First-principles data

## Si vacancy with added 4 H near the interface of pseudomorphic Si0.5Ge0.5 on Si(001), Si side of interface 1, d = 3.4 Å
DFT (r2SCAN) results
remark: one site in one model; shallow levels aren't counted
thermodynamically stable charge state for all Fermi levels in the Si₀.₅Ge₀.₅ gap: 0.00 e

## interstitial O near the interface of SiO2 on Si0.5Ge0.5(001) strained to Si, 0.3 Å into the amorphous SiO2 from interface 1, bonded to 2 Si at charge 0, bonded to 2 Si at charge -2
hybrid DFT (HSE06) results
remark: one site in one model; shallow levels aren't counted
thermodynamically stable charge state for all Fermi levels in the Si₀.₅Ge₀.₅ gap: 0.00 e